Within TASK, an O vacancy near the amorphous Al₂O₃/β-Ga₂O₃(-201) interface (6.0 Å into the β-Ga2O3 from interface 2, at a site bonded to 4 Ga) (remark: one site in one model; the same calculation in HSE06 missed its lab check) is found to have an effective correlation energy U (charge +1) of -1.77 eV.

Within RPBE//rev-vdW-DF2, AlH₃F* + RuF₄* → RuHF₄* + AlH₂F* on Ru(0001) (remark: this method puts whole depositions too far uphill) is found to have a reaction energy (each species adsorbed separately) of 0.25 eV.

Within PBEsol, the band of the O-H stretch of weakly hydrogen-bonded OH bonded to Hf and Si (one mode per cell) at the reacting site after the step O-HfCl3* + H2S → O-HfCl2(SH)* + HCl (earlier: HfCl4 binds at O-H and loses Cl as HCl) on α-cristobalite SiO₂(101) slab bearing 4.9 single silanols (≡Si-OH) per square nanometer of surface (1.6 nm² supercell) (remark: such values missed their lab check in r2SCAN+rVV10; the product may have lower forms) is found to have a harmonic wavenumber of 3358 cm-1.

Within r2SCAN + spin-orbit coupling, AuCu3-type LuPd₃ (cell and coordinates from the r²SCAN meta-GGA) is found to have a ballistic conductance per area (across the (001) plane) of 0.516 ×10¹⁵ S/m², a ballistic conductance per area (across the (110) plane) of 0.554 ×10¹⁵ S/m² and a ballistic conductance per area (across the (111) plane) of 0.584 ×10¹⁵ S/m².

Within PBEsol ΔSCF on r2SCAN+rVV10 geometries, an As atom (bonded to 3 O) of gaseous triethoxyarsine (As(OEt)3) (isolated molecule) (remark: its lab check passed, but lacked some of these elements; its calibration, in a metal, may not carry over) is found to have a core-level As 3d5/2 binding energy (from the vacuum level, calibrated to one measured line) of 49.33 eV.

Within ωB97M-V//ωB97X-D3(BJ), the gas-phase dissociation TiCl3(OEt)⁻ → TiCl2(OEt) + Cl⁻ (remark: not checked against measurements) is found to have a dissociation energy at 0 K of 2.63 eV.

The etch step CH3F(g) → CH2 (on 3 W) + F (on 1 W) + H (on 3 W) (CH3F breaking its C-F bond) on bare WC(0001), ending in W (0.88 nm² cell) was studied in RPBE//r2SCAN+rVV10 (remark: not checked against measurements; the saddle may be that of another motion), where its activation barrier (from the adsorbed state) equals 1.02 eV, its transition-state energy (relative to the separated reactants) equals 1.13 eV, its reverse barrier equals 2.89 eV and its overall barrier (largest rise from any state to a later one) equals 1.13 eV.

Hf₀.₅Zr₀.₅O₂:Ti (Pca2₁, Ti on 18.8% of cation sites) (σ = 0, one Hf₁₃Zr₁₃Ti₆O₆₄ SQS supercell, coherent polarization reversal with polar/spacer layer exchange) was studied in r2SCAN (remark: not checked against measurements), where its switching barrier equals 14.1 meV per formula unit, its energy of the reversed state relative to the start, with the dopants left in place equals -11.1 meV per formula unit and its spontaneous polarization (half the charge switched along c) equals 40.9 μC/cm².

Within r2SCAN, an In atom (neighbours O at 2.02, 2.11, 2.20 and 2.22 Å; nearest metal Zn at 2.77 Å; 1.6 Å from the defect) with the most spin in its sphere at an O vacancy (charge +1; the missing O was bonded to 2 In and 1 Zn; nearest metals In at 1.6 Å, Zn at 2.1 Å, In at 2.5 Å, In at 2.6 Å and Zn at 2.7 Å) in amorphous In-Zn oxide (In:Zn = 5:1) (remark: a learned potential made the glass; it may ionize in a larger cell; this form is never the stable one in HSE06) is found to have a net s spin on the atom (in its PAW sphere) of 0.056 electrons, a net p spin on the atom (in its PAW sphere) of 0.045 electrons and a net d spin on the atom (in its PAW sphere) of 0.007 electrons.

Within PBE0-D3(BJ)/SMD//B3LYP-D4, the Si(NHSiH₃)₂F-NHSiH₃ + N(CH₃)₄⁺/OH⁻ reaction in water (Si–N cleavage, silicon nitride cluster model) (1 M pre-complexed etchant, +3 explicit H2O, associative route) (remark: this method missed its lab check; in ωB97M-V/SMD it lies below a neighboring minimum, so is no barrier from that side) is found to have a Gibbs energy of the second transition state relative to the separated reactants (H transfer, 25 °C) of 10.5 kJ/mol.

Si impurity at the bcc-Mo Σ13(510)[001] STGB (lowest-energy site, one solute atom per 0.76 nm²) was studied in r2SCAN, where its shortest Si-Mo distance from the solute equals 2.47 Å, its Bader charge of the Si solute equals -0.72 e and its Voronoi volume of the Si solute equals 12.6 Å³.

the reaction Cu(cod)* → Cu(cyclo[CH2CH2CHCHCH2CHCHCH])* + H* on Al-terminated θ-CuAl2(001) (cod: 1,5-cyclooctadiene) was studied in RPBE//rev-vdW-DF2 (remark: the barrier may be too low, as DFT didn't follow the whole path), where its activation barrier from the adsorbed reactant equals 1.15 eV.

Ta_i in amorphous Ti₄₇N₃₃O₂₀ (inserted into the largest voids, then relaxed, average over sites) was studied in r2SCAN (remark: this method missed its lab check; a learned potential made the glass; single hops understate the barrier to diffusion), where its barrier of the easiest single hop equals 1.43 eV and its solution energy at the easiest hop's saddle (against bulk Ta) equals 2.22 eV.

C on Si's site near the interface of nitrided SiO2 on 4H-SiC(11-20) (2.3 Å into the 4H-SiC from interface 2, at a site bonded to 3 C + 1 N, Fermi level at the VBM of 4H-SiC, against graphite and Si) was studied in HSE06 (remark: one site in one model; not checked against measurements), where its formation energy (charge +1) equals 4.92 eV, its formation energy (charge 0) equals 4.58 eV, its formation energy (charge -1) equals 7.87 eV and its formation energy (charge -2) equals 11.20 eV.

Within rev-vdW-DF2 with HSE06 band edges, magnesium at the silicon position in Si₂CN₄ (silicon carbodiimide nitride) (No. 41) (Δμi = 0 for all elements, relative to the elemental phases) (remark: not converged with the cell's size; not checked against measurements) is found to have a formation energy with Fermi level in mid gap of 1.69 eV and a most stable charge with Fermi level in mid gap of -2 e.

Within HSE06 on r2SCAN geometries, a Ga atom (neighbours O at 1.83, 1.86 and 1.86 Å; H at 1.61 Å; nearest metal Zn at 2.85 Å; 1.61 Å from the defect) at an O vacancy holding one H (charge -1; as H on metal; the missing O was bonded to 1 Ga and 2 Zn; nearest metals Ga at 1.8 Å, Zn at 2.0 Å, Zn at 2.7 Å, Ga at 3.0 Å and Ga at 3.3 Å) in non-crystalline InGaZnO₄ formed by cooling at 3 kelvin per picosecond (remark: such values missed their lab check; a learned potential made the glass; metals trap two of the electrons, and in HSE06 such forms are almost never as stable as charge +1; includes a lasting rearrangement of the glass) is found to have a quadrupole coupling C_Q of ⁷¹Ga of 12.5 MHz and a field-gradient asymmetry η of 0.23.

Within LDA, wurtzite AlN with La on 33.3% of the cation sites ((0001) film at 0% biaxial strain, one quasi-random Al32La16N48 cell) (remark: not checked against measurements) is found to have a lattice constant a of 3.347 Å and a lattice constant c of 5.349 Å.

the reaction 2 RhAl(s) + [RhCl3]2(g) → 2 AlCl3(s) + 4 Rh(s) was studied in optB88-vdW//rev-vdW-DF2 (remark: this method missed its lab check, putting depositions too far uphill), where its electronic reaction energy equals -8.08 eV, its reaction free energy with each gas at 1 bar (200 °C) equals -6.66 eV, its reaction free energy with each gas at 1 bar (300 °C) equals -6.38 eV and its reaction free energy with each gas at 1 bar (400 °C) equals -6.11 eV.

Within ωB97M-V//ωB97X-D3(BJ), the fragmentation pathway [AuCl₂]⁺ → AuCl + [Cl]⁺ (gas phase) (remark: not checked against measurements; a ground state's spin is unsure) is found to have a dissociation energy at 0 K of 4.51 eV.

the Σ99 (771)[1-10] symmetric tilt grain boundary in diamond-cubic C was studied in r2SCAN (remark: not checked against measurements; a lower structure may exist; the work of separation may be too high; may not be converged), where its work of separation equals 7.40 J/m².

Within r2SCAN with HSE06 band edges, a palladium interstitial in 4H-carborundum (No. 186) (optimal growth conditions for doping, Pd at -0.73 eV on a chemical-potential scale where the pure element is 0) (remark: a lower state may be missing; the defect may not keep this charge in a larger cell; an unsure finite-size correction; not checked against measurements) is found to have a formation energy with Fermi level at valence band top (charge +3) of 7.14 eV.

Within ωB97X-D3(BJ), gaseous ReO3Me⁺ (doublet, rearranged, cation of: methyltrioxorhenium) is found to have a shortest Re-O distance of 1.663 Å and a Re-C distance of 3.172 Å.

Within a collision-limit estimate on ωB97M-V//PBE0-D3(BJ), the gas-phase reaction GeMe3 → GeMe2 + Me (remark: not checked against measurements; a structure keeps a stray imaginary mode) is found to have a log10 of an upper bound on the high-pressure rate constant in s⁻¹ (200 °C) of -4.3, a log10 of an upper bound on the high-pressure rate constant in s⁻¹ (300 °C) of -0.5 and a log10 of an upper bound on the high-pressure rate constant in s⁻¹ (400 °C) of 2.2.

Within r2SCAN+rVV10, the etch step (*Ge)(*GeH)2GeF + HF(g) → (*Ge)(*GeH)GeF2 + *GeH2 (HF breaking the Ge-Ge chain bond) on Ge(110), with one H on each top Ge atom (1.36 nm² cell) (remark: this method missed its lab check on barriers) is found to have an activation barrier (from the adsorbed state) of 1.99 eV, a transition-state energy (relative to the separated reactants) of 1.54 eV and a reverse barrier of 1.18 eV.